CuAlSTe (P1) was studied in vdW-DF-cx (remark: doubtful: it includes the strain energy of another functional's geometry), where its energy relative to the I212121 ordering equals 41.44 meV per atom.
Within LAK, monoclinic KAlSeTe (#4) (remark: doubtful: it includes the strain energy of another functional's geometry) is found to have an energy relative to the I212121 ordering of -13.41 meV per atom.
triclinic CdSnAsP (#1) was studied in HSE06 (remark: doubtful: it includes the strain energy of another functional's geometry), where its energy relative to the I212121 ordering equals 2.585 meV per atom.
Within HSE06, monoclinic AgInTeSe (#9) (P1 configuration, 67% heteroatomic pairs) is found to have an energy relative to the I212121 ordering of -4.140 meV per atom.
monoclinic TiSSe (#5) (C2-ordered) was studied in r2SCAN, where its energy relative to the I212121 ordering equals 0.593 meV per atom.
CuAlSSe (Cc) (P1 order with 67% unlike pairs) was studied in PBEsol (remark: doubtful: it relaxed to a cell whose proportions differ from the given one's by over 8%), where its energy relative to the I212121 ordering equals -4.110 meV per atom.
monoclinic MgGeSbAs (#5) (C2 configuration, 67% heteroatomic pairs) was studied in r2SCAN, where its energy relative to the I212121 ordering equals 0.001 meV per atom.